Computed values

formula  symmetry  case  functional  result
SmRh2InBi  I4mm  -  r²SCAN  mean density of states in a window of roughly ±0.2 eV centred on E_F 1.119 states/eV per atom; spin polarization ratio near the Fermi energy 62.24 %; highest spin magnetic moment among all atomic sites 5.422 Bohr magnetons
Nb2S5  P2/m  at 7.5 GPa  GGA-PBE  mean density of states in a window of roughly ±0.2 eV centred on E_F 0.422 states/eV per atom
AgInSe2  P4/mmm  on the lattice of AgBiSe2  GGA-PBE  mean density of states in a window of roughly ±0.2 eV centred on E_F 0.494 states/eV per atom
TiWO5  Amm2  ε_biax = -3.6% in the (001) plane  RPBE  mean density of states in a window of roughly ±0.2 eV centred on E_F 0.088 states/eV per atom